{"formula": "BaPd2As2", "sg": "C2/m", "xc": "revTPSS", "density of states within about 0.2 eV of the Fermi level [states/eV per atom]": 0.464}